Calculated properties

Task: estimate the rev-vdW-DF2 result for an ordered monolayer of the thiol C6H5F9S (R-SH → RS* + H*, R = 1H,1H,2H,2H-perfluorohexyl, H* on a surface anion) on clean rutile TiO$_2$ (110) surface (2.09 molecules per nm², 2 per cell) (remark: not checked against measurements; sensitive to the slab's thickness).
Answer: reaction energy per molecule (from the uncoated surface and the gas, negative if favourable) -1.37 eV and reaction energy per area (from the uncoated surface and the gas, negative if favourable) -2.9 eV/nm²